compound & symmetry & system & functional & remark & γ$_{surf}$ [J m-2] \\
\hline
(10$\bar{1}$7)-oriented MgGeO$_{3}$ ilmenite surface & - & - & r²SCAN & - & 1.3 \\
(01$\bar{1}$5)-oriented Mn$_{2}$FeTaO$_{6}$ surface & R3, No. 146 & - & r2SCAN+U & - & 1.2 \\
(01$\bar{1}$8)-oriented Sr$_{3}$(AsO$_{4}$)$_{2}$ surface & R$\bar{3}$m, No. 166 & - & r2SCAN+rVV10 & - & 1.0 \\
(111)-oriented BaSrCaMoO$_{6}$ surface & F$\bar{4}$3m, No. 216 & - & r²SCAN & perhaps lowered by a distortion & 1.1 \\
(01$\bar{1}$5)-oriented Li$_{5}$Hf$_{3}$Se$_{8}$ surface & R$\bar{3}$m, No. 166 & - & r2SCAN+rVV10 & - & 0.6 \\
(100)-oriented Nb$_{3}$Ni$_{3}$C surface & Fd$\bar{3}$m, No. 227 & - & r²SCAN & - & 2.7 \\
NaCuS2 & Cccm & (110) surface & r²SCAN & - & 0.1 \\
(110)-oriented HfWN$_{2}$ surface & P4/mmm, No. 123 & - & r²SCAN & - & 1.1 \\
(101)-oriented Ca$_{2}$NiAlO$_{5}$ surface & Ima2, No. 46 & - & r²SCAN & - & 1.4 \\
BaNi2Zn9 & I41/amd & (110) surface, no spin & r²SCAN & - & 1.0 \\
YCoNi & Imma & (011) surface & r²SCAN & perhaps lowered by a distortion & 1.5 \\
Ca$_{2}$BiO$_{2}$(AsO$_{4}$) & Cmc2$_{1}$, No. 36 & (110)-oriented surface & r2SCAN+rVV10 & - & 0.8 \\
(101)-oriented AgZn$_{2}$AlS$_{4}$ surface & I$\bar{4}$2m, No. 121 & - & r²SCAN & - & 0.6 \\
(10$\bar{1}$1)-oriented Th$_{2}$NbB$_{6}$C$_{3}$ surface & P6/mmm, No. 191 & - & PBEsol & - & 2.2 \\
(111)-oriented LiPrSb surface & Pnma, No. 62 & - & r²SCAN & - & 0.8 \\
RbNa2YI6 & R3 & (10-17) surface & r2SCAN+rVV10 & - & 0.2 \\
(001)-oriented Co$_{2}$B surface & I4/mcm, No. 140 & - & r²SCAN & - & 2.8 \\
(100)-oriented Sr$_{4}$Nb$_{5}$O$_{15}$ surface & C2/m, No. 12 & - & r²SCAN & - & 1.4 \\
Sc5Bi4Se & I4/mmm & (110) surface & r²SCAN & - & 0.4 \\
(210)-oriented Sr$_{3}$CaO$_{4}$ surface & Pm$\bar{3}$m, No. 221 & - & r²SCAN & - & 1.0 \\
(110)-oriented Ti$_{4}$NiBi$_{2}$ surface & I4/mcm, No. 140 & - & r²SCAN & - & 0.8 \\
(001)-oriented MnSc$_{2}$Se$_{2}$S$_{2}$ surface & Imma, No. 74 & - & r²SCAN & - & 0.6 \\
(101)-oriented MoZnAl$_{2}$ surface & I4/mmm, No. 139 & - & r²SCAN & - & 2.1 \\
(110)-oriented L12 MnZn$_{3}$ surface & Pm$\bar{3}$m, No. 221 & - & r²SCAN & - & 1.3 \\
(21$\bar{3}$4)-oriented In$_{3}$CrO$_{6}$ surface & R$\bar{3}$, No. 148 & - & r²SCAN & - & 1.4 \\
(212)-oriented MnBe$_{3}$ surface & P4/mmm, No. 123 & - & r²SCAN & - & 2.7 \\
(103)-oriented Sc$_{3}$Ag$_{4}$Al$_{4}$ surface & Immm, No. 71 & - & r²SCAN & - & 1.3 \\
(010)-oriented Ba$_{8}$Bi$_{4}$O$_{17}$ surface & Cm, No. 8 & - & r²SCAN & - & 0.7 \\
(110)-oriented Heusler LiNi$_{2}$Ge surface & - & no spin & r²SCAN & - & 1.2 \\
jacobsite (MnFe$_{2}$O$_{4}$) & - & (100)-oriented surface & r2SCAN+U & - & 1.3 \\
Te2SeO7 & Pmn21 & (010) surface & r²SCAN & - & 0.2 \\
(010)-oriented NaTlS$_{3}$ surface & Cmc2$_{1}$, No. 36 & - & r2SCAN+rVV10 & - & 0.3 \\